tetragonal Na$_{2}$USiO$_{6}$ (No. 142) by r2SCAN => electric field gradient V$_{zz}$ at U 77.9 ×10²¹ V/m², (V$_{xx}$ − V$_{yy}$)/V$_{zz}$ at the U site 0.25, electric field gradient V$_{zz}$ at Si 0.84 ×10²¹ V/m², (V$_{xx}$ − V$_{yy}$)/V$_{zz}$ at the Si site 0.62
Cu2In2O5 (P2/c) by r2SCAN => c-axis hole effective mass 2.9 m_0, effective mass of holes in the b direction 12 m_0, hole effective mass perpendicular to the bc plane 39 m_0
K3Sm2SbTe6 (C2/m) by r2SCAN+rVV10 => enthalpy of formation -1.31 eV atom⁻¹
monoclinic SrPt$_{3}$In$_{6}$ (No. 11) by r2SCAN => mean atoms-in-molecules (AIM) basin volume for Sr 20.5 Å^3, mean atoms-in-molecules (AIM) basin volume for Pt 27.0 Å^3, mean atoms-in-molecules (AIM) basin volume for In 22.1 Å^3
rhombohedral ordered In$_{0.5}$Ga$_{0.5}$O (No. 166) by r2SCAN => L* (CIELAB colour) 69, a* value -3, b* -7, C* 8
monoclinic P$_{2}$Se (No. 6) by r2SCAN+rVV10 => energy separation between the two highest valence bands 0.71 eV
monoclinic Li$_{2}$Cu$_{2}$PuS$_{4}$ (No. 12) by r2SCAN => saturation magnetisation μ_0M_s 0.28 T
Ra2Cu(OH)6 (P2_1/c, monoclinic) by r2SCAN => enthalpy of formation -1.58 eV atom⁻¹